r2SCAN predicts that a neutral Tl vacancy in SmScHgTl in F-43m (Tl-rich) has a defect formation energy of 1.65 eV.